Calculated properties

* the product complex of the gas-phase protolysis Ir(EtCp)(CO)2 + HCl → IrCl(CO)2 + EtCpH, singlet; EtCpH: 1-ethylcyclopentadiene: ωB97M-V//ωB97X-D3(BJ) (remark: not checked against measurements) enthalpy relative to the separated reactants at 298 K -27.4 kJ mol⁻¹
* gas-phase adduct of Ga(CH3)3 with CH3SH preceding protonolysis to Ga(CH3S)(CH3)2 and CH4, singlet state: PW6B95-D3(BJ)//ωB97X-D3(BJ) (remark: not checked against measurements) enthalpy relative to the separated reactants at 298 K -40.5 kJ mol⁻¹
* pre-reaction complex of the gas-phase ligand exchange TiH3F + AlH3 → TiH4 + AlH2F, singlet state: r²SCAN-D4//ωB97X-D3(BJ) (remark: not checked against measurements) enthalpy relative to the separated reactants at 298 K -160.8 kJ mol⁻¹
* gas-phase adduct of Al(CH3)(NH2)2 with NH3 preceding protonolysis to Al(NH2)3 and CH4, singlet state: PW6B95-D3(BJ)//ωB97X-D3(BJ) (remark: not checked against measurements) enthalpy relative to the separated reactants at 298 K -74.7 kJ mol⁻¹
* gas-phase adduct of Si(OCH3)(OH)3 with H2O preceding protonolysis to Si(OH)4 and CH3OH, singlet state: PW6B95-D3(BJ)//ωB97X-D3(BJ) (remark: not checked against measurements) enthalpy relative to the separated reactants at 298 K -28.3 kJ mol⁻¹
* intermediate of the gas-phase oxidative addition MoHCp(CO)2 + CH4 → MoH2(CH3)Cp(CO)2, singlet state, off-pathway, with both old and new bonds present: ωB97M-V//ωB97X-D3(BJ) (remark: not checked against measurements) enthalpy relative to the separated reactants at 298 K -41.8 kJ mol⁻¹
* the reactant complex of the gas-phase reaction Ru(C2H5)Cp(CO)2 + HOSiH2OSiH2OH → Ru(OSiH2OSiH2OH)Cp(CO)2 + C2H6, singlet; path: proton relay through the neighboring OH; second reactant: a molecular model of a pair of neighbouring silanols; surface modeled: silica: r²SCAN-D4//ωB97X-D3(BJ) (remark: not checked against measurements) enthalpy relative to the separated reactants at 298 K -29.0 kJ mol⁻¹
* intermediate of the gas-phase oxidative addition Rh(EtCp) + SiH2Cl2 → RhH(SiHCl2)(EtCp), triplet spin state, new bonds formed and old bonds not yet broken: PW6B95-D3(BJ)//ωB97X-D3(BJ) (remark: not checked against measurements) enthalpy relative to the separated reactants at 298 K -131.4 kJ mol⁻¹